HSE (33% exact exchange) defect and phase energies in mass action gives ZnTe:P (N_P = 10^19.66 cm⁻³, T$_{growth}$ = 1000 °C, anion share = 0.22) a log10 of the solubility per cm³ of 19.68 and a supersaturation of -0.0107 eV.